compound; symmetry; case; method; result
Pt12HfIn7; P-6m2; close pair; CHGNet 0.3.0 (machine-learned potential); E(pair) − E(isolated defects) 0.130 eV
SnGe2Si3N8; Imm2; neutral V_{N} (next to 1 Ge and 3 Si), 28-atom cell; r²SCAN; "average outward displacement of the defect's nearest neighbors 0.051 angstrom; maximum change in position of a host atom 0.133 angstrom"
K2MgCl2I2; I4/mmm; neutral K vacancy, 35-atom cell, from the pure elements; PBEsol; formation enthalpy 4.3 eV
Hf3CSb; Cmcm; (100) face, 3.5 Å film; r²SCAN; γ_surf 2.0 J/m²